Calculated properties

crystal, symmetry, system, functional, remark, result
Co3 La2 Ni1 Si4, "P-4m2, no. 115", "neutral Co vacancy defect (site 1 of 3), 30-atom host supercell", r2SCAN meta-GGA, doubtful, average DOS within approximately ±0.4 eV of the Fermi level 0.596 states/eV per atom; near-EF spin polarization 11.98 %; total magnetization of the cell 6.165 Bohr magnetons; maximum atom-resolved spin moment 1.195 Bohr magnetons
Ca1 O4 Pt2, "P4_2/mmc, no. 131", "neutral Pt-on-Ca antisite, 28-atom host supercell", r2SCAN+SOC, -, average DOS within approximately ±0.4 eV of the Fermi level 0.483 states/eV per atom
Nb1 Ru6 Ta2 Ti3, "P4mm, no. 99", -, TM, -, average DOS within approximately ±0.4 eV of the Fermi level 1.021 states/eV per atom
MoCo2Ni, I4/mmm, -, MS1, -, average DOS within approximately ±0.4 eV of the Fermi level 1.002 states/eV per atom
ScCoSn4, Fmmm, "Fe substituting for Co, 1 in 4", HSE12s, doubtful: the cell isn't fully relaxed, average DOS within approximately ±0.4 eV of the Fermi level 0.430 states/eV per atom; near-EF spin polarization 10.76 %; total magnetization of the cell 8.521 Bohr magnetons; maximum atom-resolved spin moment 3.357 Bohr magnetons
Au8Sn, I4/mmm, -, optB88-vdW, -, average DOS within approximately ±0.4 eV of the Fermi level 0.334 states/eV per atom
Ti5MoC4Si2, P3m1, "neutral Ti-on-Mo antisite, 48-atom cell", GGA-PBEsol, -, average DOS within approximately ±0.4 eV of the Fermi level 0.324 states/eV per atom
Ti1 W6, "R-3m, no. 166", -, HSE06 hybrid DFT, -, average DOS within approximately ±0.4 eV of the Fermi level 0.380 states/eV per atom
Fe2 S4 V1, "Cm, no. 8", -, GGA-PBEsol, -, "average DOS within approximately ±0.4 eV of the Fermi level 0.703 states/eV per atom; energy of mixing ΔE_mix (reference states: V3S4 and Fe3S4, both in space group C2/m) -23.72 meV atom⁻¹"
Al4 La2 Pt3 Sn1, "P-4m2, no. 115", "Pb-on-Sn substitution, 1 in every 4 substituted", r2SCAN-L, -, average DOS within approximately ±0.4 eV of the Fermi level 0.582 states/eV per atom
Fe5Ge3, C2/c, "Mo substituting for Fe (site 1 of 3), 1 in 20", r2SCAN meta-GGA, -, average DOS within approximately ±0.4 eV of the Fermi level 0.547 states/eV per atom; near-EF spin polarization -33.52 %; total magnetization of the cell 46.68 Bohr magnetons; maximum atom-resolved spin moment 2.747 Bohr magnetons
Co1 Ru5 W2, "Amm2, no. 38", "Mo-on-W substitution (site 1 of 2), 1 in every 8 substituted", r2SCAN meta-GGA, -, average DOS within approximately ±0.4 eV of the Fermi level 0.877 states/eV per atom
Mo13 W3, "Amm2, no. 38", "neutral Mo vacancy defect (site 3 of 7), 32-atom host supercell", r2SCAN+SOC, doubtful, average DOS within approximately ±0.4 eV of the Fermi level 0.546 states/eV per atom
Cr1 Ir1 Si1 V1, "F-43m, no. 216", "In-on-Si substitution, In doping level: 25%", SOGGA, -, average DOS within approximately ±0.4 eV of the Fermi level 0.671 states/eV per atom
La1 Ni1 O4 Sr1, "Cmcm, no. 63", -, r2SCAN+rVV10, -, average DOS within approximately ±0.4 eV of the Fermi level 0.157 states/eV per atom
PdTe2, P-3m1, "Re substituting for Pd, 1 in 9", r2SCAN meta-GGA, -, average DOS within approximately ±0.4 eV of the Fermi level 0.477 states/eV per atom
Cu2 Ge1 S1 Te2, "Cm, no. 8", -, HSE12s, -, average DOS within approximately ±0.4 eV of the Fermi level 0.191 states/eV per atom
Au1 Hf4 N2 Sn1, "P-6m2, no. 187", -, r2SCAN meta-GGA, -, average DOS within approximately ±0.4 eV of the Fermi level 0.334 states/eV per atom
B2 PdCu, "Pm-3m, no. 221", "Hf-on-Cu substitution, 1 in every 16 substituted", GGA-PBEsol, -, average DOS within approximately ±0.4 eV of the Fermi level 0.521 states/eV per atom
spinel HgCr2Se4, -, "neutral Se-on-Hg antisite, 28-atom host supercell", GGA-PBEsol, -, average DOS within approximately ±0.4 eV of the Fermi level 0.246 states/eV per atom; near-EF spin polarization 59.67 %; total magnetization of the cell 23.95 Bohr magnetons; maximum atom-resolved spin moment 2.909 Bohr magnetons
Ti8CoRu11Ir4Al8, I4mm, -, HSE06 hybrid DFT, -, average DOS within approximately ±0.4 eV of the Fermi level 0.197 states/eV per atom
V6WSi, Pm-3, -, HSE06 hybrid DFT, -, average DOS within approximately ±0.4 eV of the Fermi level 0.582 states/eV per atom
Bi3 Cu1 Hf2, "P-4m2, no. 115", "As-on-Bi substitution (8-fold site), 1 in every 12 substituted", MS1, -, average DOS within approximately ±0.4 eV of the Fermi level 0.567 states/eV per atom
Ba3 Mn1 O9 Sb2, "P-3m1, no. 164", "Bi-on-Sb substitution, 1 in every 4 substituted", SCAN+rVV10, -, average DOS within approximately ±0.4 eV of the Fermi level 0.064 states/eV per atom; near-EF spin polarization 78.07 %; total magnetization of the cell 7.929 Bohr magnetons; maximum atom-resolved spin moment 4.350 Bohr magnetons
Sr2PtZn3Ga4, P-4m2, -, DFT-LDA, -, average DOS within approximately ±0.4 eV of the Fermi level 0.449 states/eV per atom
Ag3 Al4 Au1 Sr2, "C222, no. 21", "Sn-on-Al substitution (site 2 of 3), 1 in every 12 substituted", mBEEF, -, average DOS within approximately ±0.4 eV of the Fermi level 0.433 states/eV per atom
Nb5Co4Ru2Pt, Imm2, -, OFR2, -, average DOS within approximately ±0.4 eV of the Fermi level 0.957 states/eV per atom
In4Ga3Te6Se, P-1, -, optB86b-vdW, -, average DOS within approximately ±0.4 eV of the Fermi level 0.455 states/eV per atom
Hf2 Mo1 N3, "P-6m2, no. 187", "C-on-N substitution (site 3 of 3), 1 in every 24 substituted", GGA-PBEsol, -, average DOS within approximately ±0.4 eV of the Fermi level 0.541 states/eV per atom
Nb2C, Pnma, -, rev-vdW-DF2, -, average DOS within approximately ±0.4 eV of the Fermi level 0.505 states/eV per atom
Ti3AlC, R-3m, "Bi substituting for Ti, 1 in 21", r2SCAN+SOC, -, average DOS within approximately ±0.4 eV of the Fermi level 0.729 states/eV per atom
Al9 Nb1 Ta1 W1, "Fmm2, no. 42", "neutral W-on-Al antisite (next to 8 Al, 2 Nb and 2 Ta), 36-atom host supercell", GGA-PBEsol, -, average DOS within approximately ±0.4 eV of the Fermi level 0.368 states/eV per atom